Calculated properties

Task: estimate the r2SCAN result for NbRuPdPt in Pmmm.
Answer: CIELAB lightness L* 84, CIELAB a* 0.00, yellowness (b*) 2 and CIE 1976 a,b chroma 2

Task: estimate the r2SCAN result for U$_{2}$Ru$_{2}$Sn in P4/mbm.
Answer: density of states at the Fermi level 0.97 per eV per atom

Q: What does r2SCAN give for SrPdAl$_{3}$ in Cmcm?
A: The CIELAB lightness L* is 80, the CIELAB a* is 2, the yellowness (b*) is 7 and the CIE 1976 a,b chroma is 8.

Task: estimate the r2SCAN result for KNbSi2O7 in P4bm.
Answer: V$_{zz}$(K) -0.61 ×10²¹ V/m², EFG asymmetry parameter η at the K site 0.17, magnitude of C$_{Q}$(K) 0.884 MHz and highest K NQR frequency 0.444 MHz